1. tellurium-doped R3m InGaZnO$_{4}$ with a dopant concentration of 1.4×10²¹ cm⁻³ (11.1% of the gallium sites), crystalline, Ga and Zn in distinct layers, ordered neutral dopants, lattice constants fixed at pristine r2SCAN values, dopant site symmetry m, SOC neglected: HSE06 on r²SCAN geometries (remark: not checked against measurements; another form is close in energy, and other methods may prefer it) mean energy of the majority-spin Te p level in the conduction band (above the valence band edge) 5.71 eV, bottom of the majority-spin Te p level in the conduction band (above the valence band edge) 5.69 eV, top of the majority-spin Te p level in the conduction band (above the valence band edge) 5.73 eV, filling of the majority-spin Te p level in the conduction band 0.0 %, share on Te of the majority-spin Te p level in the conduction band 40 %